1. tetragonal Fe2NpSi2 (I4/mmm, #139): r2SCAN largest atomic moment 3.55 μB, magnetisation 0.00 T, size of the spin polarisation at Fermi level 0.0 %, lead of parallel spins over the best other order -18 meV per magnetic atom
2. ZrTi4N5 (C2/m): r2SCAN volume 10 Å³/atom
3. tetragonal PdAgCsTe2 (P4/nmm, #129): the learned potential PET-MAD, at its own relaxed structure and not DFT's volume, as a learned potential alone relaxes it 30.70 Å³ per atom, formation energy, as a learned potential alone relaxes it -0.583 eV per atom, energy above rivals, as a learned potential alone relaxes it 76 meV per atom
4. BaMnBeP2 (P42/mmc): r2SCAN calculated band gap 0.4 eV
5. trigonal AlBaRbF6 (P3m1, #156): r²SCAN+rVV10 energy of formation -3.9 eV/atom
6. tetragonal Mn4CaO5 (I-4, #82): r²SCAN+U energy of formation -2.2 eV/atom
7. ThRuP (P-6m2): r²SCAN+rVV10 net moment 0.0 μB/atom
8. K2Ti5O8N2 (Cm): r²SCAN+rVV10 shear modulus 52 GPa, Young's modulus 131 GPa
9. gamma-nitrate of potash: r2SCAN energy of formation -1.1 eV/atom; vs experimental value: KNO3 (Pnma): formation enthalpy = -493 kJ/mol (298 K)
10. YSc4Rh (Cmcm): PBE volume 24 Å³/atom
11. triclinic P3N5H4Br6 (P1, #1): r²SCAN+D4 density 2.92 g/cm³, energy above competing phases 93 meV/atom
12. rhombohedral CdPbF6 (R-3, #148): HSE06 calculated least direct gap 3.86 eV